Task: estimate the rev-vdW-DF2 result for MoH2* + H* -> MoH* + H2* on Mo (110) (remark: this method missed its lab check; only an estimate, as no saddle converged).
Answer: activation energy relative to the separately adsorbed reactants 1.20 eV

Task: estimate the RPBE//rev-vdW-DF2 result for SiF* + H* → HF* + Si* on Ru(0001).
Answer: activation energy relative to the separately adsorbed reactants 2.39 eV